DFT-LDA predicts that Zr<sub>2</sub>Au<sub>2</sub>AlGa (P-4m2, no. 115) (remark: doubtful: it includes the strain energy of another functional's geometry) has an energy of mixing from ZrAuGa and ZrAuAl in the F-43m structure of -0.206 meV/atom.
DFT-LDA gives Zr<sub>4</sub>Au<sub>4</sub>Al<sub>3</sub>Ga (P-43m, no. 215) (remark: doubtful: it includes the strain energy of another functional's geometry) an energy of mixing from ZrAuGa and ZrAuAl in the F-43m structure of -0.128 meV/atom.